NiPdTe6 in R-3
functional: r2SCAN+rVV10
imaginary dielectric function ε2 (interband only) at 0.5 eV: 98
imaginary dielectric function ε2 (interband only) at 0.75 eV: 91
imaginary dielectric function ε2 (interband only) at 1 eV: 77
imaginary dielectric function ε2 (interband only) at 1.25 eV: 50
imaginary dielectric function ε2 (interband only) at 1.5 eV: 36
imaginary dielectric function ε2 (interband only) at 2 eV: 27

NiAs-type IrSn
functional: r2SCAN meta-GGA
imaginary dielectric function ε2 (interband only) at 3 eV: 7.2
imaginary dielectric function ε2 (interband only) at 5 eV: 12

ZrFe4Ga in No. 216
functional: r2SCAN meta-GGA
imaginary dielectric function ε2 (interband only) at 0.5 eV: 87
imaginary dielectric function ε2 (interband only) at 0.75 eV: 79
imaginary dielectric function ε2 (interband only) at 1 eV: 45
imaginary dielectric function ε2 (interband only) at 1.25 eV: 27
imaginary dielectric function ε2 (interband only) at 1.5 eV: 30
imaginary dielectric function ε2 (interband only) at 2 eV: 25

SrIrGa2 in R-3m
functional: r2SCAN meta-GGA
imaginary dielectric function ε2 (interband only) at 3 eV: 5.2
imaginary dielectric function ε2 (interband only) at 5 eV: 5.1

ZrNb2Si in No. 63
functional: r2SCAN meta-GGA
imaginary dielectric function ε2 (interband only) at 3 eV: 17
imaginary dielectric function ε2 (interband only) at 5 eV: 11

Ca4Pd3Pt in No. 123
functional: r2SCAN meta-GGA
imaginary dielectric function ε2 (interband only) at 3 eV: 5.2
imaginary dielectric function ε2 (interband only) at 5 eV: 3.5

Ag15In4Sn in No. 123
functional: r2SCAN meta-GGA
imaginary dielectric function ε2 (interband only) at 3 eV: 6.3
imaginary dielectric function ε2 (interband only) at 5 eV: 3.9

Pd5Si in No. 12
functional: r2SCAN meta-GGA
imaginary dielectric function ε2 (interband only) at 0.5 eV: 47
imaginary dielectric function ε2 (interband only) at 0.75 eV: 43
imaginary dielectric function ε2 (interband only) at 1 eV: 35
imaginary dielectric function ε2 (interband only) at 1.25 eV: 29
imaginary dielectric function ε2 (interband only) at 1.5 eV: 24
imaginary dielectric function ε2 (interband only) at 2 eV: 16

Sr2Pd6GeSb in No. 12
functional: r2SCAN meta-GGA
imaginary dielectric function ε2 (interband only) at 3 eV: 10
imaginary dielectric function ε2 (interband only) at 5 eV: 4.4

ScIr4Al3 in No. 123
functional: r2SCAN meta-GGA
imaginary dielectric function ε2 (interband only) at 3 eV: 15
imaginary dielectric function ε2 (interband only) at 5 eV: 12

Sc6Al2C in No. 225
functional: r2SCAN meta-GGA
imaginary dielectric function ε2 (interband only) at 3 eV: 11
imaginary dielectric function ε2 (interband only) at 5 eV: 7.7

Mg2SnBi in No. 123
functional: r2SCAN+rVV10
imaginary dielectric function ε2 (interband only) at 3 eV: 10
imaginary dielectric function ε2 (interband only) at 5 eV: 3.5